At the rVV10 level, As substituting for Se (site 4 of 4) in Pt5PdSe12 (C2/m) (1 in 24) shows a DOS within ~0.4 eV of E_F of 0.267 states/eV per atom.
At the DFT-PBEsol level, monoclinic GaCuTeS (Cc, #9) shows a formation enthalpy of -0.40 eV per atom.
At the HISS level, a neutral yttrium interstitial in orthorhombic Ni₂Y₅As (Fmmm, #69) (32-atom cell) shows a DOS within ~0.4 eV of E_F of 0.594 states/eV per atom.
At the PBEsol+DMFT level, substitutional selenium on the oxygen site (1-fold site) in shcherbinaite (vanadia) (1 in 20) shows a largest persistent d-electron local moment in the paramagnet of 0.052 μ_B and a max. d-shell μ_inst of 1.561 μ_B.
According to DFT-PBEsol, Se (Cmcm) has a DOS within ~0.2 eV of E_F of 0.292 states/eV per atom.
At the MS2 level, a neutral potassium interstitial in tetragonal KRb₂TeH (P4/mmm, #123) (40-atom cell, from the pure elements) (remark: doubtful: it includes the strain energy of another functional's geometry) shows an energy of formation of 2.78 eV.
According to DFT-PBEsol, Mn2Pd3Ag6 (C2/m) has a crystallographic density D_x of 10.44 g/cm^3, a mean nearest-neighbor separation of 2.766 angstrom, an a of 8.823 angstrom, a unit cell dimension b of 3.964 angstrom, a lattice parameter c of 10.20 angstrom and a cell angle beta (conventional cell) of 106.1 deg.
According to HSE12s, the (110) face of cubic cesium hexachloroselenate(IV) (Cs₂SeCl₆) (Fm-3m, #225) (10.9 Å film) has a theoretical direct gap E_g,dir of 3.567 eV.
At the DFT-PBEsol level, a neutral carbon interstitial in rhombohedral Sc₈CS₄ (R-3m, #166) (26-atom cell) shows a DOS within ~0.4 eV of E_F of 0.493 states/eV per atom.
According to PET-OMat-S (machine-learned potential), the tetragonal Bi₂Mg₄N(100) surface (I4/mmm, #139) (6.5 Å film) has a surface energy σ of 0.59 J/m².
At the DFT (r2SCAN) level, Co5Pt2Pd (I4/mmm) shows an a of 5.340 angstrom and a lattice parameter c of 7.207 angstrom.
At the DFT (r2SCAN) level, Ti3Co5Al2 (P4/mmm) (remark: doubtful) shows an elastic constant C44 of 110.5 GPa, a Poisson's ratio from the Hill-averaged bulk and shear moduli of 0.246, a longitudinal wave velocity of the polycrystalline aggregate of 6.927 km/s, a shear sound speed (polycrystalline) of 4.020 km/s and a Debye characteristic temperature from elastic data of 571.3 K.
According to SOGGA, η-carbide-type Cu₂Ti₄O has a DOS within ~0.4 eV of E_F of 0.930 states/eV per atom, a spin polarization near the Fermi level of -5.55 % and a highest spin moment of any atom of 0.221 μ_B.
At the PET-OMat-S (machine-learned potential) level, the neutral magnesium vacancy (next to 5 Au and 8 Mg) in orthorhombic Au₂ZrMg₃ (Pmc2₁, #26) (24-atom cell, from the pure elements) shows an energy of formation of 0.73 eV.
At the LDA (VWN) level, substitutional selenium on the sulfur site (4-fold site) in rhombohedral Ti₄MgS₈ (R-3m, #166) (12.5% Se) shows a DOS within ~0.4 eV of E_F of 0.508 states/eV per atom.
At the vdW-DF-cx level, the tetragonal Al₄CoRu₃(100) surface (I4/mmm, #139) (8.3 Å film) shows a theoretical bandgap energy of 0.00 eV.
According to HSEsol, the (100) surface of MgMo2Si2 (P4/mbm) (9.9 Å film) has a theoretical bandgap energy of 0.00 eV.
According to MS1, orthorhombic AgScSrSSe₂ (Cmcm, #63) has a reciprocal of the direction-averaged inverse hole effective mass of 0.476 m_e.
According to DFT (LDA), the neutral magnesium vacancy in orthorhombic TiScMgS₄ (Imma, #74) (28-atom cell) has a DOS within ~0.4 eV of E_F of 0.367 states/eV per atom, a spin polarization near the Fermi level of 34.41 %, a net μ_spin per cell of 1.751 μ_B and a highest spin moment of any atom of 0.470 μ_B.
At the optB88-vdW level, the (010) face of orthorhombic sodium nickel dioxide (NaNiO₂) (Pmmn, #59) (6.8 Å film) (remark: doubtful: it includes the strain energy of another functional's geometry) shows a surface energy σ of 0.61 J/m².
At the DFT-PBEsol level, the neutral vanadium vacancy (site 2 of 2) in orthorhombic NbTaV₂O₈ (Cmm2, #35) (24-atom cell, from the pure elements) shows an energy of formation of 3.51 eV.
According to N12, a neutral cobalt antisite on the palladium site in antiperovskite PdCo₃N (35-atom cell) has a DOS within ~0.4 eV of E_F of 1.248 states/eV per atom, a spin polarization near the Fermi level of -58.24 %, a net μ_spin per cell of 35.21 μ_B and a highest spin moment of any atom of 1.915 μ_B.
At the SCAN level, trigonal Nb₂ZrSi₂C₅ (P3m1, #156) shows a DOS within ~0.4 eV of E_F of 0.268 states/eV per atom.
According to DFT (r2SCAN), the monoclinic GaZnAgTe₃(010) surface (Cm, #8) (8.7 Å film) has an electron affinity (EA) of 3.67 eV.